Simulation summary

We ran revPBE on the (100) surface of WGeSi in C2/m (4.1 Å film) (remark: doubtful: it includes the strain energy of another functional's geometry) and found that its surface energy γ is 1.57 J/m^2. When a rock-salt NY(001) slab in Fm-3m (d<sub>slab</sub> = 12.3 Å) is calculated with GGA-PBE, the surface energy γ is 0.99 J/m^2. We ran GGA-PBE on Li3LaPSb in P3m1 and found that its computed min. direct gap is 1.005 eV. We ran rigid-ion Morse (force field) on Ba<sub>2</sub>O<sub>9</sub>SnSrZr<sub>2</sub> in P3m1 and found that its volume is 14.4 Å³ per atom.